Computed values

- TlAsO3 in Pma2: a calculation of effective masses (r²SCAN on HSE06's structure, without spin-orbit coupling) hole effective mass in the lightest direction 2.28 mₑ, maximum eigenvalue of the hole effective-mass tensor 8.01 mₑ, splitting between the top two valence bands at the VBM 0.08 eV, minimum energy separation to the next conduction band for states near the CBM 1.50 eV, minimum splitting between the top two valence bands near the VBM 0.00 eV
- BaAl2Ge2O8 in R-3, temperature: 300, mass of: Ba, mass: 48.0: Boltzmann equation in r²SCAN, with Ba's mass set to 48 coherence fraction κC/(κP + κC) at 300 K from r2SCAN BTE calculations with one element's mass modified 7 %, four-phonon scattering fraction for heat-carrying modes at 300 K from the Boltzmann transport equation with r2SCAN and an altered atomic mass for one element 10 %, phonon MFP at 50% κL accumulation at 300 K from the r2SCAN BTE with the atomic mass of one element modified 9.9 nm
- Sc2SnSe4 in Pnma: HSE06 theoretical band-gap energy 1.48 eV
- KIn(CO3)2 in R-3: r2SCAN crystallographic density Dx 3.45 g/cm³, ΔE vs. competing phases -93 meV atom⁻¹, cohesive energy of the solid 5.30 eV/atom
- ZrNbC in Pnma, wavelength: 450, thickness: 10: PBEsol chroma √(a*² + b*²) 5, flat-surface solar absorptance 47 %, light transmittance τv of a layer of thickness 10 nm under daylight illumination 26 %, width of the energy window where the principal components of Re ε differ in sign 0.00 eV, variation of reflectance R with polarisation at 450 nm 13 points
- SrLuCuTe3 in Cmcm: r²SCAN+rVV10 with independent particles and HSE06's gap high-frequency dielectric constant ε∞ in the independent-particle approximation 8.20, polarization anisotropy of the absorption onset 0.86 eV, maximum theoretical power conversion efficiency (PCE) of a solar absorber layer 500 nm thick 16.2 %, linear absorption coefficient at a wavelength of 589 nm 1.53 per μm
- Y6C3I7 in Cm: PBE formation enthalpy -1.05 eV/atom
- SrHg2F4 in R-3m: r2SCAN frequency of the highest optical mode at q = 0 neglecting LO–TO splitting 352 cm-1, dominant Raman peak position (120–400 cm⁻¹ window) 175 cm-1, Raman scattering efficiency of the strongest peak in the 120–400 cm⁻¹ range 110.0 10⁻⁹ per cm and steradian, total Raman dS/dΩ (non-LO modes, 120–400 cm⁻¹) 268.1 10⁻⁹ per cm and steradian, integrated intensity of the strongest Raman peak between 120 and 400 cm⁻¹ relative to the whole spectrum 41 %
- CaHg2TiCl6 in Fm-3m: HSE06 theoretical band-gap energy 0.88 eV
- CsLa2Te3 in P-6m2: BEEF-vdW formation enthalpy -1.50 eV/atom
- CaZn2N2 in P-3m1: r2SCAN crystallographic density Dx 5.39 g/cm³, ΔE vs. competing phases -96 meV atom⁻¹, cohesive energy of the solid 3.47 eV/atom
- lithium niobate-type magnesium titanate: HSE06 theoretical band-gap energy 5.17 eV [measured: MgTiO3 (geikielite, R-3): band gap 3.7 eV]
- CaSnAs in P4/nmm: PBEsol electron-phonon resistivity at 300 K 27.0 μΩ·cm
- K2PuCl6 in C2/m: r²SCAN+rVV10 (remark: the magnetic order is undecided) max. atomic moment 3.85 μ_B, magnetisation μ0M 0.18 T, energy advantage of parallel spin alignment over the best alternative arrangement 0.0 meV per magnetic atom
- KCuO in I4/mmm: HSE06 high-frequency dielectric constant ε∞ 3.18, lowest zone-centre optical mode frequency 63 cm-1, highest zone-centre vibrational frequency including the LO shift 636 cm-1
- Sn4O(PO4)2 in I41/a: r²SCAN+rVV10 formation enthalpy -1.84 eV/atom